Simulation summary

Crystal & Space group & Method & Computed band gap E$_{g}$ [eV] \\
\hline
CaAg$_{2}$SnS$_{4}$ & I$\bar{4}$2m & evGW0@r2SCAN & 2.26 \\
ZrV2CrC4 & R3m & EV93 & 0.00 \\